Q: What does mBEEF give for Nb$_4$Ta$_3$ in I4/mmm (under biaxial strain of +1.5% in the (110) plane)?
A: The electronic density of states near the Fermi level (within about 0.2 eV) is 1.503 states/eV per atom.

Q: What does PBEsol give for InN in F-43m (-4.5% biaxial strain in the (110) plane)?
A: The E(ε) − E(0) is 46.64 meV/atom and the mean in-plane normal stress in the tension-positive convention is -10.58 GPa.